Simulation summary

With RPBE, we obtain for a (0001) slab of intermetallic BaSrPb6 in P3m1, No. 156 an adsorption energy of O by RPBE of 0.32 eV.